First-principles data

At the MACE-MPA-0+D3(BJ) (machine-learned potential) level, Zr$_{4}$O$_{4}$TeS$_{3}$ (space group I4mm) shows a K$_{0}$ of 80 GPa.

At the GAM level, Au$_{5}$Cu$_{2}$ (110) (space group C2/c) (8.9-Å-thick slab) (remark: doubtful: it includes the strain energy of another functional's geometry) shows a surface energy σ of 0.73 J/m².

At the HSE06 level, MgNiSn$_{2}$ (100) (space group Cmmm) (11.5-Å-thick slab) shows an electron work function of 4.18 eV.

According to LDA, a 2D form of FePbO$_{3}$ (space group R$\bar{3}$) (layer number N = 1) has a density of states N(E) averaged over approximately E$_{F}$ ± 0.2 eV of 0.688 states/eV per atom, a spin polarization near the Fermi level of -99.99 % and a largest on-site spin moment of 1.705 μB.

At the GAM level, a $\mathrm{V_{In}}^{×}$ center (site 5 of 6) in In$_{6}$PAs$_{4}$Sb (space group P3m1) (supercell of 36 atoms) (remark: doubtful: the moment doesn't fit the electron count, so bands are partly filled on this k-mesh) shows a total magnetization of the cell of 0.680 μB and a largest on-site spin moment of 0.108 μB.

According to r2SCAN+D3(BJ), a $\mathrm{V_{Zn}}^{×}$ center in BeZnS$_{2}$ (space group Pna2$_{1}$) (supercell of 32 atoms) (remark: doubtful: the moment doesn't fit the electron count, so bands are partly filled on this k-mesh) has a theoretical largest E$_{g}$ near the Fermi energy of 3.894 eV and a theoretical electronic gap between occupied and empty levels of 0.000 eV.

According to BLYP, SrPtAuSn$_{2}$ (100) (space group P4/nmm) (4.7-Å-thick slab) has a density of states N(E) averaged over approximately E$_{F}$ ± 0.2 eV of 0.524 states/eV per atom.

At the r2SCAN level, ZrAuIn (space group F$\bar{4}$3m) shows a length of lattice vector a of 6.468 Å.

According to r2SCAN+D3(BJ), a neutral Se-on-Te antisite (site 1 of 2) in In3GaTe2Se2 (space group R3m) (32-atom cell) has an average outward movement of the atoms coordinating the defect site of -0.054 Å and a displacement d$_{max}$ of the most displaced host atom of 0.054 Å.

At the HSE06 level, Ni$_{7}$Zn$_{3}$ (110) (space group C2/m) (10.3-Å-thick slab) (remark: doubtful: it includes the strain energy of another functional's geometry) shows a surface energy σ of 1.61 J/m².

According to HSE06, a $\mathrm{Ge_{As}}$ center in In$_{4}$AlP$_{3}$As$_{2}$ (space group Cm) (1/6 substitution) (remark: doubtful: it includes the strain energy of another functional's geometry) has a substitution energy of 2.01 eV.

At the optB88-vdW level, Si$_{8}$C$_{2}$Sn$_{5}$Ge (space group Amm2) shows a density of states N(E) averaged over approximately E$_{F}$ ± 0.4 eV of 0.190 states/eV per atom.